DFT results

crystal & case & functional & remark & shortest bond length Si-Co [Å] & longest bond length Si-Co [Å] & shortest bond length Si-Si [Å] & longest bond length Si-Si [Å] & bond length Si-N (to the adsorbate) [Å] \\
\hline
clean CoSi₂(111) surface with Si–Co–Si trilayer termination & surface Si atom (bonded to 3 Co and 2 Si, and to N of the adsorbate; level with the adsorbate-free surface's top heavy atom; one of 2 alike) beside intact adsorbed SiH(NMe2)3, coverage = 0.91/nm2 & r2SCAN+rVV10 & at best metastable, as a reacted form is lower & 2.28 & 2.29 & 2.55 & 2.61 & 2.09 \\